Calculated properties

HSE06 on r²SCAN+rVV10 geometries predicts that layered hexagonal (held flat) AlN with In on 33.3% of the cation sites (stress-free, one quasi-random Al32In16N48 cell) (remark: not checked against measurements) has a highest filled level relative to the wurtzite phase's (aligned at the anions) of 0.75 eV and a lowest empty level relative to the wurtzite phase's (aligned at the anions) of 0.21 eV.
HSE06 on r²SCAN geometries predicts that an O atom (bonded to 3 Ga; 2.68 Å from the defect) at an O vacancy holding one H (charge +1; as H on metal; the missing O was bonded to 3 Ga; nearest metals Ga at 1.6 Å, Ga at 2.1 Å, Ga at 2.7 Å, Ga at 2.8 Å and In at 3.3 Å) in a-InGaZnO4 model prepared by cooling at 3 K/ps (remark: such values missed their lab check; a learned potential made the glass; includes a lasting rearrangement of the glass) has a quadrupole coupling C_Q of ¹⁷O of 5.12 MHz.
dielectric-dependent range-separated hybrid r²SCAN gives freestanding monolayer 2H-WSe2 with CN at the Se site a most stable charge with Fermi level in mid gap of 0.00 e, a highest stable charge of 1 e and a lowest stable charge of -1 e.
rev-vdW-DF2 predicts that isolated Au_ad on H:Si(100)-(2×1) (one Si–H bond per dimer atom) (remark: the same calculation in r2SCAN+rVV10 missed its lab check on metal adatoms) has an adsorption energy from the free atom (negative if bound) of -2.145 eV.
scalar-relativistic r²SCAN gives an isolated pair of neutral As and Pd atoms (lowest electronic state found, the interaction energy over the bare nuclei's repulsion) (remark: not checked against measurements) a screening function (0.7 Å apart) of 0.0226, a screening function (0.8 Å apart) of 0.0159, a screening function (0.9 Å apart) of 0.0112, a screening function (1 Å apart) of 0.00775, a screening function (1.1 Å apart) of 0.00521 and a screening function (1.2 Å apart) of 0.00346.
r²SCAN+rVV10 gives WCl5 adsorbed on clean Ru(0001) surface (simulation cell cross-section 1.01 nm²) a molecular adsorption energy (negative if bound) of -5.34 eV.
r²SCAN predicts that a Ga atom (bonded to 5 O; 3.83 Å from the defect) at an O vacancy (charge +2; the missing O was bonded to 3 In and 1 Ga; nearest metals In at 2.2 Å, Ga at 2.3 Å, In at 2.5 Å, In at 2.6 Å and Ga at 3.8 Å) in amorphous In-Ga oxide (In:Ga = 1:1) (remark: not checked against measurements; a learned potential made the glass; without the cell's charged background, about 0.2 eV higher per unit of positive charge; with the core hole its sign may differ) has an initial-state Ga 1s binding-energy shift (relative to its element's mean in the defect-free film) of 0.19 eV and an initial-state Ga 1s binding-energy shift (relative to the same atom without the defect) of 0.18 eV.
HSE gives Sb on Si's site in alpha-quartz SiO2 (P3221) (charge 0, spin 1/2, about C1 symmetry, nucleus: O with 1 Si at 1.62 Å and 1 Sb at 1.90 Å, 1.9 Å from the atom with the most spin) an isotropic ¹⁷O hyperfine coupling a of -37.5 MHz, an axial ¹⁷O hyperfine coupling b (A∥ = a + 2b) of -7.53 MHz, a quadrupole coupling eQVzz/h of ¹⁷O of -6.43 MHz, a field-gradient asymmetry η of 0.36, a net spin on the atom (in its Voronoi cell) of 0.041 electrons and a net s spin on the atom (in its PAW sphere) of 0.004 electrons.
GGA-PBEsol gives the (3 3 -2) surface of W (Im-3m, cubic) (non-reconstructed, misoriented from the (110) plane) (remark: not checked against measurements) a surface energy of 3.94 J/m2.
RPBE on r²SCAN geometries predicts that Ag_i in amorphous Ti47N33O20 (relaxation started from the biggest holes in the network, averaged over sites) (remark: the same calculation in r2SCAN missed its lab check; a learned potential made the glass; other atoms move most in some hops; some hops don't start from their lowest state; single hops understate the barrier to diffusion) has a barrier of the easiest single hop of 1.13 eV and a solution energy at the easiest hop's saddle (against bulk Ag) of 3.78 eV.
r²SCAN gives an extra Mg atom in amorphous MgSiO3 (mean over cells' lowest sites) (remark: not checked against measurements; a learned potential made the glass; a charge between them is left out, as it didn't stay on the guest) a transition level above valence band (+2/0) of 3.21 eV.
HSE predicts that oxygen interstitial defect in a-In-Ga-O, In/Ga = 1/2 (E_F = E_c, μ = ½E(O2), O_a–O_b peroxo species when q = 0, r(O_a–Ga) = 1.88, 2.12 Å, r(O_b–Ga) = 2.00, 2.01 Å) (remark: a learned potential made the glass; not checked against measurements, and a related check on crystals missed; one site in one model) has a formation energy (charge 0) of 1.08 eV.